Relaxed structures from a DFT study of As on Se's site at the Se core of the 30° Shockley partial in ZnSe (F-43m)

They can include metastable forms and reference structures, such as a clean host or a free molecule. Learned potentials proposed many of the starting structures, and made any amorphous part.

The defect in the dipole's cell (AsSe287Zn288, net moment 1 μB), relaxed in r2SCAN:
576
Lattice="21.4935 -19.6491 0.9503 20.2659 19.6491 -1.1305 0 0 16.0278" pbc="T T T"
Se 11.008 9.386 -0.529
Zn 27.24 10.251 -0.532
Se 27.233 12.673 -0.5
Se 15.699 6.121 -0.372
Zn 24.958 6.974 -0.414
Se 17.99 9.391 -0.377
Se 24.937 9.409 -0.436
Zn 13.331 10.189 -0.435
Zn 20.303 10.215 -0.378
Se 13.354 12.665 -0.434
Se 20.309 12.666 -0.359
Zn 15.685 13.468 -0.365
Zn 22.627 13.503 -0.396
Zn 22.726 3.689 -0.265
Se 22.667 6.133 -0.349
Zn 18.008 6.934 -0.342
Se 22.658 15.948 -0.329
Zn 18.073 16.765 -0.275
Se 20.442 2.858 -0.241
Se 25.248 -0.423 -0.066
Zn 13.673 0.385 -0.051
Zn 20.612 0.411 -0.08
Zn 27.491 0.466 -0.091
Se 16.157 -3.684 0.139
Se 23.117 -3.68 0.096
Zn 18.446 -2.861 0.082
Zn 25.425 -2.881 0.125
Se 30.202 -3.625 0.234
Se 13.914 -6.957 0.316
Se 27.864 -6.948 0.254
Zn 30.185 -6.131 0.328
Zn 11.515 -2.869 0.251
Zn 9.287 -6.166 0.508
Se 9.257 -3.761 0.536
Zn 32.553 -2.913 0.572
Se 37.227 -3.715 0.657
Zn 4.724 -2.858 0.718
Se 32.767 -0.416 0.849
Se 39.683 -0.422 0.803
Se 4.785 -0.406 0.85
Zn 2.532 0.432 0.941
Zn 37.41 0.421 0.852
Se 37.582 2.869 1.054
Zn 5.129 3.693 1.205
Zn 33.085 3.798 1.197
Se 33.071 6.211 1.263
Zn 30.742 0.672 1.401
Se 30.756 3.036 1.45
Zn 7.523 6.904 1.409
Se 9.91 2.805 1.473
Zn 28.415 7.033 1.454
Se 28.411 9.452 1.461
Zn 26.083 13.505 1.514
Zn 12.23 3.623 1.616
Se 12.192 6.103 1.55
Se 26.135 6.161 1.586
Zn 14.508 6.916 1.619
Se 14.503 9.387 1.577
Se 21.468 9.4 1.623
Zn 16.823 10.199 1.624
Zn 23.775 10.232 1.574
Se 16.84 12.661 1.639
Se 23.77 12.671 1.598
Se 16.964 2.86 1.734
Se 23.902 2.86 1.747
Zn 26.163 3.728 1.662
Se 19.193 6.129 1.668
Zn 21.494 6.953 1.653
Zn 19.164 13.485 1.65
Se 19.208 15.941 1.719
Zn 21.539 16.783 1.688
Zn 10.123 0.347 1.83
Zn 19.259 3.677 1.751
Se 21.788 -0.416 1.939
Se 28.709 -0.406 1.938
Zn 17.153 0.411 1.917
Zn 24.066 0.417 1.92
Se 14.881 -0.417 1.959
Se 24.258 -16.761 2.112
Zn 19.644 -15.94 2.131
Se 19.628 -3.678 2.095
Se 26.638 -3.674 2.15
Zn 14.972 -2.861 2.132
Zn 21.927 -2.868 2.087
Se 19.704 -13.488 2.206
Se 26.663 -13.489 2.24
Zn 22.031 -12.669 2.193
Se 22.043 -10.211 2.212
Zn 17.416 -9.384 2.243
Zn 24.366 -9.407 2.233
Se 17.384 -6.941 2.22
Se 24.355 -6.941 2.195
Zn 19.689 -6.128 2.178
Zn 26.675 -6.15 2.241
Zn 28.96 -2.894 2.194
Zn 15.126 -12.634 2.286
Se 29.021 -10.255 2.326
Se 15.105 -10.203 2.318
Zn 12.741 -6.13 2.32
Se 12.694 -3.702 2.253
Zn 31.339 -9.438 2.409
Se 31.352 -6.947 2.353
Zn 10.462 -9.388 2.467
Se 10.444 -6.968 2.505
Zn 33.688 -6.176 2.515
Zn 8.121 -2.866 2.534
Se 33.732 -3.694 2.578
Se 5.816 -3.718 2.712
Zn 36.087 -2.899 2.664
Se 36.232 -0.431 2.842
Zn 6.003 0.42 2.828
Zn 40.856 0.424 2.816
Se 8.17 -0.517 2.871
Se 1.373 -0.407 2.942
Zn 33.99 0.465 2.874
Zn 36.48 3.723 3.07
Se 6.289 2.867 3.21
Se 34.154 2.89 3.179
Zn 31.915 7.029 3.283
Zn 8.681 3.563 3.43
Se 8.678 6.071 3.432
Se 29.595 6.236 3.443
Zn 29.557 3.831 3.469
Zn 10.998 6.899 3.535
Se 11.007 9.387 3.478
Zn 27.243 10.267 3.476
Se 27.238 12.693 3.508
Se 15.702 6.126 3.635
Zn 24.961 6.982 3.593
Se 17.994 9.396 3.63
Se 24.942 9.419 3.572
Zn 13.331 10.19 3.572
Zn 20.308 10.22 3.629
Se 13.354 12.666 3.573
Se 20.317 12.672 3.648
Zn 15.686 13.469 3.642
Zn 22.635 13.509 3.612
Se 13.462 2.845 3.659
Se 27.338 2.892 3.671
Zn 15.762 3.665 3.719
Zn 22.729 3.693 3.743
Se 22.67 6.138 3.659
Zn 18.013 6.938 3.665
Se 22.669 15.956 3.68
Zn 18.075 16.766 3.73
Se 20.445 2.86 3.769
Se 11.461 -0.449 3.902
Se 18.325 -0.41 3.939
Se 25.25 -0.422 3.941
Zn 20.608 0.413 3.926
Zn 27.492 0.468 3.916
Zn 13.708 0.392 3.953
Se 20.771 -16.77 4.127
Zn 23.112 -15.945 4.115
Se 16.153 -3.679 4.14
Se 23.12 -3.68 4.104
Zn 18.444 -2.859 4.087
Zn 25.427 -2.881 4.133
Se 23.175 -13.484 4.195
Zn 18.57 -12.659 4.217
Zn 25.507 -12.677 4.235
Se 18.57 -10.211 4.242
Se 25.529 -10.208 4.245
Zn 20.886 -9.397 4.216
Se 20.863 -6.943 4.185
Zn 16.212 -6.12 4.223
Zn 23.175 -6.139 4.191
Se 30.202 -3.623 4.241
Se 16.25 -13.485 4.277
Zn 13.944 -9.381 4.329
Zn 27.86 -9.421 4.312
Se 13.913 -6.95 4.316
Se 27.863 -6.938 4.261
Zn 30.185 -6.127 4.337
Zn 11.522 -2.866 4.259
Se 11.632 -10.199 4.453
Zn 9.288 -6.13 4.526
Se 9.249 -3.716 4.56
Zn 32.554 -2.912 4.579
Se 37.229 -3.715 4.663
Zn 4.729 -2.84 4.736
Se 39.686 -0.421 4.807
Se 4.821 -0.389 4.856
Se 32.767 -0.415 4.856
Zn 37.411 0.422 4.858
Zn 2.55 0.428 4.954
Se 37.584 2.87 5.062
Zn 5.118 3.686 5.199
Zn 33.086 3.796 5.203
Se 33.072 6.209 5.266
Zn 30.741 0.672 5.408
Zn 7.51 6.925 5.403
Se 9.907 2.804 5.48
Se 30.756 3.036 5.455
Zn 28.416 7.036 5.459
Se 28.412 9.457 5.466
Zn 26.093 13.524 5.525
Zn 12.223 3.628 5.621
Se 12.191 6.106 5.557
Se 26.136 6.163 5.592
Zn 14.509 6.917 5.627
Se 14.503 9.387 5.584
Se 21.472 9.404 5.631
Zn 16.823 10.199 5.63
Zn 23.779 10.241 5.582
Se 16.841 12.661 5.645
Se 23.779 12.682 5.606
Se 16.963 2.861 5.744
Zn 26.164 3.73 5.669
Se 19.192 6.131 5.677
Zn 21.495 6.956 5.66
Zn 19.165 13.485 5.657
Se 19.209 15.941 5.725
Zn 21.539 16.784 5.696
Zn 10.218 0.338 5.806
Se 23.903 2.861 5.754
Zn 19.259 3.678 5.76
Se 21.788 -0.416 5.943
Se 28.709 -0.406 5.945
Zn 17.146 0.41 5.928
Zn 24.065 0.418 5.926
Se 14.872 -0.413 5.977
Se 24.253 -16.762 6.116
Zn 19.647 -15.94 6.14
Se 19.627 -3.677 6.099
Zn 14.975 -2.859 6.139
Zn 21.927 -2.867 6.092
Se 19.705 -13.488 6.214
Se 26.659 -13.493 6.239
Zn 22.032 -12.67 6.202
Se 22.044 -10.211 6.221
Zn 17.417 -9.383 6.249
Zn 24.367 -9.407 6.245
Se 17.384 -6.94 6.224
Se 24.355 -6.941 6.205
Zn 19.69 -6.127 6.184
Se 26.639 -3.674 6.159
Zn 28.96 -2.894 6.202
Zn 15.127 -12.633 6.291
Se 15.106 -10.202 6.321
Se 29.017 -10.241 6.329
Zn 26.675 -6.15 6.253
Zn 12.747 -6.127 6.326
Se 12.697 -3.7 6.257
Zn 31.34 -9.438 6.417
Se 31.353 -6.947 6.36
Zn 10.463 -9.386 6.469
Se 10.448 -6.965 6.504
Zn 33.688 -6.177 6.522
Se 33.732 -3.695 6.585
Zn 8.156 -2.853 6.611
Se 5.838 -3.692 6.724
Zn 36.087 -2.899 6.67
Se 36.231 -0.431 6.847
Zn 40.857 0.424 6.82
Se 1.375 -0.407 6.944
Se 8.198 -0.438 6.921
Zn 5.968 0.45 6.872
Zn 33.99 0.466 6.881
Zn 36.48 3.724 7.077
Se 6.277 2.889 7.21
Se 34.153 2.891 7.186
Zn 31.916 7.022 7.285
Zn 8.666 3.632 7.418
Se 8.667 6.113 7.424
Se 29.595 6.234 7.448
Zn 29.556 3.828 7.474
Zn 11.001 6.895 7.548
Se 11.008 9.385 7.486
Zn 27.242 10.266 7.482
Se 27.236 12.691 7.516
Se 15.695 6.122 7.644
Zn 24.96 6.982 7.599
Se 17.99 9.392 7.637
Se 24.941 9.418 7.578
Zn 13.33 10.187 7.581
Zn 20.304 10.217 7.636
Se 13.354 12.663 7.58
Zn 15.685 13.467 7.649
Zn 22.632 13.505 7.621
Se 13.452 2.843 7.661
Se 27.337 2.89 7.677
Zn 15.755 3.662 7.729
Zn 22.729 3.692 7.749
Se 22.67 6.137 7.665
Zn 18.006 6.935 7.673
Se 20.313 12.668 7.655
Se 22.662 15.951 7.686
Zn 18.073 16.765 7.737
Se 20.445 2.859 7.775
Se 11.447 -0.451 7.92
Se 18.329 -0.412 7.943
Se 25.248 -0.423 7.948
Zn 20.609 0.412 7.932
Zn 27.49 0.467 7.923
Zn 13.692 0.402 7.982
Se 20.774 -16.771 8.135
Zn 23.115 -15.947 8.128
Se 16.154 -3.681 8.144
Se 23.117 -3.68 8.111
Zn 18.444 -2.86 8.093
Zn 25.425 -2.882 8.14
Se 23.177 -13.486 8.203
Zn 18.569 -12.658 8.225
Zn 25.515 -12.689 8.248
Se 18.568 -10.21 8.249
Zn 20.884 -9.396 8.224
Se 20.86 -6.942 8.193
Zn 16.213 -6.121 8.228
Zn 23.173 -6.139 8.199
Se 30.202 -3.624 8.248
Se 16.248 -13.484 8.284
Se 25.531 -10.218 8.254
Zn 13.944 -9.382 8.333
Zn 27.861 -9.429 8.328
Se 13.916 -6.952 8.32
Se 27.864 -6.944 8.271
Zn 30.185 -6.129 8.344
Zn 11.536 -2.859 8.276
Se 11.635 -10.208 8.45
Zn 9.29 -6.149 8.528
Se 9.269 -3.735 8.585
Zn 32.553 -2.912 8.586
Se 37.227 -3.716 8.67
Zn 4.724 -2.849 8.753
Se 39.683 -0.422 8.81
Se 4.803 -0.401 8.869
Se 32.767 -0.415 8.863
Zn 37.41 0.422 8.864
Zn 2.539 0.428 8.964
Zn 9.398 0.278 9.088
Se 37.583 2.87 9.068
Zn 5.129 3.669 9.234
Zn 33.085 3.797 9.21
Se 33.07 6.21 9.274
Zn 30.741 0.671 9.414
Se 9.819 2.76 9.414
Zn 7.518 6.901 9.438
Se 30.756 3.035 9.462
Zn 28.414 7.029 9.464
Se 28.411 9.447 9.469
Zn 26.083 13.509 9.539
Zn 12.173 3.543 9.628
Se 12.167 6.051 9.563
Se 26.134 6.158 9.598
Zn 14.48 6.89 9.635
Se 14.492 9.367 9.591
Se 21.466 9.398 9.637
Zn 16.812 10.187 9.638
Zn 23.773 10.231 9.59
Se 23.769 12.67 9.614
Se 16.961 2.857 9.748
Zn 26.162 3.726 9.675
Se 19.19 6.127 9.682
Zn 21.492 6.951 9.667
Se 16.834 12.652 9.652
Zn 19.158 13.48 9.663
Se 19.202 15.936 9.731
Zn 21.533 16.778 9.704
Se 23.902 2.858 9.761
Zn 19.255 3.675 9.766
Zn 17.146 0.407 9.931
Zn 24.063 0.415 9.933
Se 14.879 -0.417 9.98
Se 21.785 -0.417 9.951
Se 28.709 -0.407 9.952
Se 24.255 -16.765 10.128
Zn 19.646 -15.94 10.147
Se 19.624 -3.677 10.107
Zn 14.966 -2.861 10.141
Zn 21.924 -2.868 10.1
Se 19.704 -13.488 10.221
Zn 22.032 -12.671 10.209
Se 22.043 -10.212 10.228
Se 17.38 -6.939 10.233
Se 24.354 -6.944 10.211
Zn 19.686 -6.126 10.191
Se 26.638 -3.675 10.165
Zn 28.959 -2.895 10.209
Se 26.664 -13.506 10.255
Zn 15.125 -12.632 10.298
Se 29.019 -10.257 10.344
Se 15.102 -10.201 10.329
Zn 17.414 -9.381 10.257
Zn 24.366 -9.41 10.252
Zn 26.674 -6.152 10.26
Zn 12.747 -6.124 10.329
Se 12.697 -3.704 10.273
Zn 31.337 -9.442 10.425
Se 31.351 -6.95 10.367
Zn 10.467 -9.409 10.468
Se 10.459 -6.994 10.495
Zn 33.687 -6.178 10.529
Se 33.731 -3.696 10.592
Zn 8.131 -2.86 10.619
Se 5.817 -3.716 10.738
Zn 36.086 -2.9 10.677
Zn 40.849 0.423 10.825
Se 1.362 -0.412 10.949
Se 36.231 -0.431 10.853
Zn 5.996 0.346 10.908
Zn 33.989 0.466 10.888
Se 8.208 -0.5 10.989
Zn 36.479 3.724 11.084
Se 6.272 2.827 11.233
Se 34.152 2.891 11.193
Zn 31.915 7.022 11.296
Zn 8.667 3.509 11.433
Se 8.675 6.038 11.441
Zn 29.556 3.827 11.482
Se 29.594 6.232 11.455
Zn 10.989 6.88 11.545
Se 11.004 9.373 11.489
Zn 27.237 10.248 11.487
Se 27.233 12.667 11.52
Se 15.691 6.113 11.647
Zn 24.957 6.972 11.606
Se 17.985 9.387 11.643
Se 24.935 9.406 11.584
Zn 13.326 10.181 11.585
Zn 20.299 10.211 11.642
Se 13.351 12.659 11.586
Zn 22.624 13.5 11.627
Se 13.441 2.811 11.664
Se 27.337 2.889 11.684
Zn 15.731 3.648 11.725
Se 22.665 6.131 11.672
Zn 18.001 6.929 11.677
Se 20.306 12.663 11.661
Zn 15.682 13.464 11.655
Se 22.653 15.944 11.694
Zn 18.07 16.763 11.743
Se 20.441 2.856 11.782
Zn 22.726 3.687 11.756
Se 11.446 -0.488 11.913
Zn 20.604 0.409 11.939
Zn 27.49 0.466 11.93
Se 18.323 -0.412 11.953
Se 25.248 -0.424 11.955
Zn 13.651 0.335 11.991
Se 20.772 -16.772 12.142
Zn 23.114 -15.949 12.137
Se 23.117 -3.681 12.117
Zn 18.438 -2.86 12.102
Zn 25.425 -2.883 12.147
Se 23.177 -13.487 12.21
Zn 18.568 -12.658 12.231
Zn 20.883 -9.397 12.23
Se 20.859 -6.942 12.199
Zn 16.206 -6.118 12.238
Zn 23.172 -6.14 12.205
Se 16.148 -3.678 12.154
Se 16.247 -13.484 12.29
Zn 25.514 -12.69 12.254
Se 18.566 -10.21 12.256
Se 25.531 -10.218 12.26
Zn 13.94 -9.381 12.342
Zn 27.862 -9.431 12.335
Se 13.909 -6.951 12.33
Se 27.863 -6.946 12.278
Se 30.201 -3.625 12.255
Zn 11.537 -2.834 12.314
Zn 30.184 -6.13 12.351
Se 11.63 -10.207 12.463
Zn 9.296 -6.194 12.516
Se 9.291 -3.805 12.551
Zn 32.553 -2.913 12.593
Se 37.225 -3.718 12.676
Zn 4.716 -2.849 12.769
Se 39.681 -0.423 12.819
Se 4.777 -0.408 12.907
Se 32.767 -0.416 12.87
Zn 37.408 0.421 12.871
Zn 2.528 0.424 12.968
Se 37.582 2.869 13.075
Zn 5.13 3.663 13.228
Zn 33.084 3.797 13.218
Se 33.069 6.211 13.284
Zn 30.741 0.671 13.422
Zn 7.525 6.888 13.428
Se 9.925 2.806 13.48
Se 30.755 3.035 13.47
Zn 28.414 7.026 13.473
Se 28.409 9.444 13.479
Zn 26.068 13.479 13.537
Zn 12.226 3.631 13.623
Se 12.195 6.11 13.569
Se 26.133 6.156 13.606
Zn 14.509 6.918 13.639
Se 14.502 9.387 13.597
Se 21.459 9.391 13.644
Zn 16.821 10.197 13.644
Zn 23.766 10.218 13.595
Se 23.756 12.653 13.619
Zn 26.162 3.724 13.683
Se 19.186 6.124 13.688
Zn 21.488 6.945 13.673
Se 16.837 12.659 13.659
Zn 19.161 13.483 13.67
Se 19.201 15.938 13.739
Zn 21.53 16.78 13.709
Zn 10.215 0.311 13.799
Se 16.954 2.856 13.75
Se 23.901 2.857 13.768
Zn 19.25 3.672 13.77
Zn 17.148 0.409 13.947
Zn 24.064 0.415 13.94
Se 14.884 -0.423 14.001
Se 21.786 -0.418 13.957
Se 28.708 -0.407 13.959
Se 24.253 -16.768 14.136
Se 19.624 -3.678 14.113
Zn 21.924 -2.869 14.106
Zn 19.645 -15.94 14.153
Se 19.704 -13.488 14.227
Zn 22.031 -12.67 14.215
Se 22.042 -10.212 14.234
Se 17.38 -6.94 14.239
Se 24.354 -6.943 14.217
Zn 19.685 -6.127 14.198
Se 26.638 -3.675 14.172
Zn 14.972 -2.863 14.161
Zn 28.959 -2.895 14.215
Se 26.665 -13.51 14.257
Zn 15.124 -12.633 14.306
Se 29.021 -10.267 14.346
Se 15.101 -10.201 14.337
Zn 17.413 -9.382 14.263
Zn 24.366 -9.409 14.256
Zn 26.674 -6.152 14.266
Zn 12.742 -6.142 14.347
Se 12.705 -3.721 14.294
Zn 31.338 -9.446 14.428
Se 31.352 -6.953 14.373
Zn 10.463 -9.406 14.486
Se 10.449 -6.991 14.518
Zn 33.687 -6.18 14.535
Se 33.731 -3.697 14.598
Zn 8.134 -2.911 14.553
As 8.154 -0.56 14.554
Se 5.809 -3.757 14.736
Zn 36.086 -2.9 14.684
Zn 40.845 0.424 14.835
Se 36.232 -0.432 14.862
Zn 6.051 0.413 14.933
Zn 33.99 0.466 14.896
Se 1.356 -0.411 14.961
Zn 36.478 3.724 15.09
Se 6.288 2.88 15.247
Se 34.152 2.891 15.2
Zn 31.914 7.025 15.306
Zn 8.686 3.555 15.432
Zn 29.556 3.828 15.49
Se 8.683 6.067 15.454
Se 29.594 6.233 15.465
Zn 11 6.896 15.554
Se 13.453 2.84 15.674
Se 27.337 2.89 15.692
Zn 15.753 3.657 15.737
Se 11.42 -0.453 15.979
Se 18.333 -0.413 15.961
Se 20.771 -16.771 16.149
Zn 23.113 -15.947 16.14
Se 23.177 -13.486 16.216
Zn 18.568 -12.659 16.238
Zn 20.883 -9.396 16.236
Se 20.86 -6.942 16.205
Zn 16.211 -6.124 16.246
Zn 23.172 -6.139 16.211
Se 16.247 -13.484 16.297
Zn 25.515 -12.688 16.254
Se 18.567 -10.21 16.262
Se 25.531 -10.217 16.265
Zn 27.864 -9.434 16.335
Zn 13.942 -9.386 16.353
Se 11.63 -10.204 16.478
